Computed values

Within DFT-HSE06, FeHf<sub>2</sub>Si in Cmcm (remark: doubtful: it relaxed to a cell whose proportions differ from the given one's by over 8%) is found to have a formation energy from the elements of -0.47 eV/atom.
Within DFT-HSE06, CoCs<sub>5</sub>SeO<sub>2</sub> in P4/mmm (remark: doubtful: it includes the strain energy of another functional's geometry) is found to have a formation energy from the elements of -1.16 eV/atom.
Within TM, Zn<sub>2</sub>Pd<sub>2</sub>AgAu<sub>2</sub> in C2/m is found to have a formation energy from the elements of -0.26 eV/atom.
Within DFT-PBEsol, FeTa<sub>2</sub>Si<sub>2</sub> in P4/mbm is found to have a formation energy from the elements of -0.55 eV/atom.
AgPtF<sub>6</sub> in R-3 was studied in DFT-r2SCAN, where its formation energy from the elements equals -1.45 eV/atom.
Within DFT-r2SCAN, In<sub>2</sub>Au<sub>5</sub>Pd in Pmm2 is found to have a formation energy from the elements of -0.22 eV/atom.
Within DFT-HSE06, CrV<sub>2</sub>NbN<sub>4</sub> in Cmmm (remark: doubtful: it includes the strain energy of another functional's geometry) is found to have a formation energy from the elements of -1.11 eV/atom.
Within MS-PBEl, WTiSiC3 in P3m1 is found to have a formation energy from the elements of 0.18 eV/atom.
Ni<sub>3</sub>Ir<sub>3</sub>Mo<sub>2</sub> in P-6m2 was studied in DFT-HSE06 (remark: doubtful: it includes the strain energy of another functional's geometry), where its formation energy from the elements equals -0.15 eV/atom.
Within PET-OMat-S (machine-learned potential), Nb<sub>4</sub>Si<sub>3</sub> in I4/mmm is found to have a formation energy from the elements of -0.35 eV/atom.
Mg<sub>3</sub>HgSTe<sub>3</sub> in R3m was studied in DFT-r2SCAN, where its formation energy from the elements equals -0.93 eV/atom.
LiPO<sub>2</sub> in P2<sub>1</sub>/m was studied in MACE-MPA-0+D3(BJ) (machine-learned potential), where its formation energy from the elements equals -1.91 eV/atom.
InAlS3 in Pm-3m was studied in LAK, where its formation energy from the elements equals -0.30 eV/atom.
C<sub>10</sub>F<sub>8</sub> in P2<sub>1</sub>/c was studied in HSE06+D3(BJ) (remark: doubtful: it includes the strain energy of another functional's geometry), where its formation energy from the elements equals -0.77 eV/atom.
SnGa<sub>2</sub>Co<sub>3</sub>Ge in C2/c (spins ferromagnetic) was studied in BEEF-vdW (remark: doubtful: it includes the strain energy of another functional's geometry), where its formation energy from the elements equals -0.08 eV/atom.
SnAl<sub>2</sub>MgO<sub>6</sub> in P-3m1 was studied in r²SCAN+D3(BJ), where its formation energy from the elements equals -2.71 eV/atom.